Calculated properties

PBE0@PBE run on vacancy-ordered double perovskite cesium hexabromostannate(IV), (111) surface, t_film = 12.5 Å finished: calculated energy gap = 3.47 eV